DFT results

Formula	Space group	System	Method	Result
RbPt(SO4)2	P-1	-	r2SCAN meta-GGA	electron effective mass along a 2.9 m_0
SrAu4Si	Cmcm, No. 63	-	r2SCAN meta-GGA	formation energy per atom -0.4 eV/atom
potassium tetrahydridozincate	Pnma, No. 62	-	r2SCAN meta-GGA	rate of change of the band gap with pressure 33.5 meV/GPa; calculated band gap volume deformation potential -0.64 eV; calculated aV (lowest direct gap) -0.66 eV; modulus of hydrostatic compression 19.1 GPa
HfZr5Al3	P6_3/mcm, No. 193	-	r2SCAN meta-GGA	⟨q_Bader⟩(Hf) 0.46 e; ⟨q_Bader⟩(Zr) 0.66 e; ⟨q_Bader⟩(Al) -1.26 e
BaLa2O4	C2/c, No. 15	-	r2SCAN meta-GGA	closest La–O contact distance 2.28 Å; closest Ba–O contact distance 2.57 Å
LaSc2Pd4Zn	R-3m, No. 166	-	r2SCAN meta-GGA	mean Bader basin volume V_Bader of La 23.6 Å^3; mean Bader basin volume V_Bader of Sc 11.1 Å^3; mean Bader basin volume V_Bader of Pd 24.4 Å^3; mean Bader basin volume V_Bader of Zn 13.0 Å^3
CsGdCoO3	Cmcm, No. 63	-	r²SCAN+U	⟨q_Bader⟩(Cs) 0.84 e; ⟨q_Bader⟩(Gd) 2.09 e; ⟨q_Bader⟩(Co) 1.18 e; ⟨q_Bader⟩(O) -1.37 e
GeAsTe	Pnna, No. 52	-	r²SCAN+rVV10	B/G 1.70; vl 2.75 km s⁻¹; shear-wave speed cs 1.58 km s⁻¹; mean sound speed 1.75 km s⁻¹; Debye temperature θD 169 K; minimum lattice contribution to the thermal conductivity 0.34 W/mK
Pd4Pt4In	I4/mmm, No. 139	-	r2SCAN meta-GGA	ρλ along the worst axis 8.49 ×10⁻¹⁶ Ω m²
MgNiPdGa	F-43m, No. 216	-	r2SCAN meta-GGA	small-sphere absorption in water over the 400–700 nm range 26 μm²/μm³; small-sphere absorption in water over the 700–1350 nm range 6.7 μm²/μm³
C12H42Cl14N6Pb	P-1, No. 2	-	r²SCAN+rVV10	N 2p PDOS per atom integrated over occupied states 3.9; band center ε_2p − E_VBM of occupied N states -7.95 eV; H 1s PDOS per atom integrated over occupied states 0.6; band center ε_1s − E_VBM of occupied H states -6.44 eV; Pb 6s PDOS per atom integrated over occupied states 2.0; band center ε_6s − E_VBM of occupied Pb states -5.79 eV
C10H13N2O7Re	P-1	-	r²SCAN+rVV10	DOS effective mass md* of the conduction band 8.8 m_0; Nc at 300 K 6.5e+20 per cm³; energy separation to the next conduction band 0.05 eV; hole effective mass mh* 13 m_0; hole density-of-states effective mass 11 m_0; valence band effective density of states Nv at 300 K 8.6e+20 per cm³
Al3Np(BO3)4	C2, No. 5	-	r2SCAN meta-GGA	valence band effective density of states Nv at 300 K 1.8e+21 per cm³; energy separation to the next valence band of the same spin 0.04 eV
SrMg5Pt2	Immm, No. 71	-	r2SCAN meta-GGA	mean atomic volume 23 Å3/atom
Li6Ru2O7	P-1	-	r2SCAN meta-GGA	Weiss temperature 559 K
Au3Ge	Pmm2, No. 25	-	r2SCAN meta-GGA	⟨q_Bader⟩(Au) -0.14 e; ⟨q_Bader⟩(Ge) 0.41 e
V2Mo2Cr	Cmcm	-	r2SCAN meta-GGA	elastic constant C11 295 GPa; elastic constant C12 91.4 GPa; elastic constant C13 166 GPa; elastic constant C22 360 GPa; elastic constant C23 103 GPa; elastic constant C33 304 GPa
Ba3CaPdO6	R-3c, No. 167	-	r2SCAN meta-GGA	hole eff. mass (ab plane) 3.0 m_0; hole effective mass along c 1.8 m_0
LaPd2F8	C2/m, No. 12	-	r2SCAN meta-GGA	density ρ 5.11 g/cm^3
SbAsS3	Pnma	-	r²SCAN+rVV10	formation energy per atom -0.2 eV/atom
CsUV3O11	P2_1/c, No. 14	-	HSE06 hybrid DFT	calculated VBM–CBM gap 3.4 eV
Pd3Pt2Ag3	Immm, No. 71	-	r2SCAN meta-GGA	spectral extent of optical hyperbolicity 0.00 eV; absorptive part ε2 of the interband dielectric function averaged from 800 to 2500 nm 43
Ag2Ni2SbO6	C2/m, No. 12	-	r²SCAN+U	Fermi-level DOS projected onto Ag 4d orbitals (per eV per Ag atom) 0.23; Fermi-level DOS projected onto Ni 3d orbitals (per eV per Ni atom) 0.36; Fermi-level DOS projected onto Sb 5s orbitals (per eV per Sb atom) 0.001; Fermi-level DOS projected onto Sb 5p orbitals (per eV per Sb atom) 0.013; Fermi-level DOS projected onto O 2p orbitals (per eV per O atom) 0.33
C8H5Br2NO4	P21/c	-	r²SCAN+rVV10	formation energy per atom -0.1 eV/atom
C16H16N2O5Zn	P-1, No. 2	-	r²SCAN+rVV10	average electron effective mass 34.00 m_0
Zr2Cd	I4/mmm	-	r2SCAN meta-GGA	incompressibility 85 GPa
Ni2RhTe6	P-31m, No. 162	-	r²SCAN+rVV10	plasma frequency 4.26 eV; r.m.s. Fermi speed 6.60 ×10⁵ m/s; ρ0 × λ 19.5 ×10⁻¹⁶ Ω m²; smallest principal plasma frequency 3.56 eV; ħω_p (max) 4.57 eV; ρλ product along the best axis 17.4 ×10⁻¹⁶ Ω m²
Mg2Al3TiS8	R-3m	-	r2SCAN meta-GGA	shear modulus 32.5 GPa; modulus of elasticity 86.6 GPa; transverse contraction ratio 0.33; density ρ 2.68 g/cm^3; modulus of hydrostatic compression 85.5 GPa; elastic anisotropy (universal index) 1.8
K17Fe5O16	Cm	-	r²SCAN+U	elastic constant C11 72.8 GPa; elastic constant C12 28.6 GPa; elastic constant C13 32.2 GPa; elastic constant C22 83.3 GPa; elastic constant C23 31.3 GPa; elastic constant C33 76.9 GPa
SrLaPd2Sb2	P63/mmc	121Sb Mössbauer spectrum	r²SCAN+rVV10	antimony isomer shift referenced to InSb 1.83 mm/s; nuclear quadrupole coupling constant of antimony 5.74 mm/s; EFG tensor eigenvalue Vzz for Sb -13.1 ×10²¹ V/m²; (Vxx − Vyy)/Vzz at the Sb site 0.00
Nb3P	P4_2/n, No. 86	-	r2SCAN meta-GGA	elastic constant C16 -8.5 GPa
Y4Al3Sn	Pmm2	-	r2SCAN meta-GGA	elastic constant C44 35.5 GPa; elastic constant C55 36.0 GPa; elastic constant C66 72.9 GPa